amorphous InGaZnO4, Zn atom (bonded to 5 O; 2.47 Å from the defect) at interstitial H (charge -1; as a hydroxyl; nearest metals Zn at 2.5 Å, Zn at 2.5 Å, Ga at 2.7 Å, In at 2.9 Å and Ga at 3.0 Å) by r²SCAN (remark: not checked against measurements; a learned potential made the glass; it may ionize in a larger cell; metals trap two of the electrons, and in HSE06 such forms are almost never as stable as charge +1; without the cell's charged background, about 0.2 eV higher per unit of positive charge; with the core hole its sign may differ) → Zn 1s XPS binding energy shift (initial-state approximation) referenced to the mean of all Zn sites in the defect-free film 0.10 eV, change in the atom's initial-state Zn 1s binding energy on introducing the defect 0.02 eV